Calculated properties

Calculations on C₃Nb₂Ti in Immm, orthorhombic with DFT (r2SCAN) yield a mass density of 6.85 g/cm³, a signed distance to the hull of all other phases (positive above) of -5 meV per atom, a cohesive energy per atom of 7.52 eV/atom and a total density of states (TDOS) at EF of 0.32 per eV per atom. Calculations on O₂PbRb₂ in P1̄, triclinic with DD-r²SCANH with spin-orbit coupling yield a DD-r²SCANH Eg(min. direct) − Eg(fundamental) of 0.00 eV. Calculations on Al₃CaMg₉ in C2/m, monoclinic with DFT (r2SCAN) yield a magnetization M of 0.00 μB/atom. With r²SCAN+rVV10, we obtain for ISb₂Te in R3̄m, rhombohedral a shear modulus of elasticity of 13 GPa and a Young's modulus of elasticity of 32 GPa. Calculations on CoFeGa in P3̄m1, trigonal with DFT (r2SCAN) yield a maximum local magnetic moment of 2.96 Bohr magnetons, a μ0M of 1.27 T, a magnitude of the spin polarization at the Fermi level of 21 % and an energy of the lowest non-ferromagnetic order relative to the ferromagnetic state of 51 meV per magnetic atom. With r²SCAN+DMFT at 300 K with a fixed double counting, paramagnetic, we obtain for tetragonal Fe2B in I4/mcm (double counting: fixed, bands: r2scan, kelvin: 300) a calculated paramagnetic-phase band gap from dynamical mean-field theory of 0.0 eV, a largest long-time local moment (z component, paramagnetic DMFT) of 0.72 Bohr magnetons and a maximum DMFT instantaneous local moment √⟨m_z²⟩ of 1.95 Bohr magnetons. In experiments on it, the band gap is 0 eV (a metal, no gap). With hybrid DFT (HSE06), we obtain for ordered Sr₀.₅Ca₀.₅SnO₃ in P4/mmm, tetragonal a calculated Eg^dir of 4.26 eV. With DFT (r2SCAN), we obtain for CeAl2Si2 in P-3m1 a mass density of 3.91 g/cm³, a signed distance to the hull of all other phases (positive above) of -2 meV per atom, a cohesive energy per atom of 4.52 eV/atom and a total density of states (TDOS) at EF of 0.48 per eV per atom. With AFQMC on cohesion (with the RPA's size correction), we obtain for GeHgNa₂Se₄ in I4̄2m, tetragonal an auxiliary-field QMC cohesive energy E_coh of 2.87 eV/atom and a fraction of the cohesive energy due to electron correlation of 46 %. With DFT (r2SCAN), we obtain for ReMnIr6 in P4/mmm a calculated band gap of 0.00 eV. With DFT (PBEsol), we obtain for the (110) surface of Th3B2C3 in P2/m a specific surface energy of 1.16 J/m². With DFT (r2SCAN), we obtain for rock-salt YTe in Fm-3m a calculated band gap of 0.00 eV. In the lab, YTe (Fm-3m) shows a band gap of 0 eV (a metal, no gap).